formula & system & method & remark & result \\
\hline
amorphous-phase InGaZnO4 & Ga atom (bonded to 4 O; 3.87 Å from the defect) at an O vacancy (charge +2; the missing O was bonded to 2 Ga and 1 Zn; nearest metals Ga at 2.3 Å, Zn at 2.4 Å, Ga at 2.4 Å, Ga at 3.1 Å and In at 3.5 Å) & HSE06 on r²SCAN geometries & such values missed their lab check; a learned potential made the glass & NQCC C_Q for Ga-71 -11.8 MHz \\
a-InGaZnO (In:Ga:Zn = 1:2:1) & Ga atom (bonded to 4 O; to 5 O without the defect; 2.25 Å from the defect) at an O vacancy (charge +2; the missing O was bonded to 3 Ga; nearest metals Ga at 2.0 Å, Ga at 2.1 Å, Ga at 2.2 Å, Zn at 2.7 Å and Zn at 3.1 Å) & r2SCAN meta-GGA & such values missed their lab check; a learned potential made the glass & NQCC C_Q for Ga-71 25.5 MHz; electric-field-gradient (EFG) asymmetry η 0.24 \\
amorphous In-Ga-Zn oxide (In:Ga:Zn = 2:1:1) & Ga atom (bonded to 4 O; 3.23 Å from the defect) at interstitial H (charge -1; as a hydroxyl; nearest metals Zn at 2.4 Å, Zn at 2.5 Å, In at 2.6 Å, In at 2.8 Å and In at 3.0 Å) & HSE06 on r²SCAN geometries & such values missed their lab check; a learned potential made the glass; metals trap two of the electrons, and in HSE06 such forms are almost never as stable as charge +1 & NQCC C_Q for Ga-71 19.1 MHz \\
amorphous GaZnO_x (Ga/Zn = 1/1) & Ga atom (bonded to 5 O; 3.65 Å from the defect) at an O vacancy holding one H (charge -1; as H on metal; the missing O was bonded to 1 Ga and 3 Zn; nearest metals Ga at 1.5 Å, Zn at 1.7 Å, Zn at 1.8 Å, Zn at 2.0 Å and Ga at 3.3 Å) & r2SCAN meta-GGA & such values missed their lab check; a learned potential made the glass; metals trap two of the electrons, and in HSE06 such forms are almost never as stable as charge +1 & NQCC C_Q for Ga-71 -25.5 MHz; electric-field-gradient (EFG) asymmetry η 0.71 \\
a-InGaZnO (In:Ga:Zn = 2:2:1) & Ga atom (bonded to 4 O; 3.54 Å from the defect) at interstitial H (charge -1; as a hydroxyl; nearest metals Zn at 2.5 Å, Ga at 2.5 Å, In at 2.7 Å, Ga at 2.8 Å and Ga at 2.8 Å) & LAK on r²SCAN geometries & such values missed their lab check; a learned potential made the glass; metals trap two of the electrons, and in HSE06 such forms are almost never as stable as charge +1 & NQCC C_Q for Ga-71 22.7 MHz \\
amorphous InGaO_x (In/Ga = 1/2) & Ga atom (bonded to 4 O at 1.83 to 1.98 Å), defect-free, melt-quenched sample 2 & HSE06 on r²SCAN geometries & such values missed their lab check; a learned potential made the glass & NQCC C_Q for Ga-71 28.9 MHz \\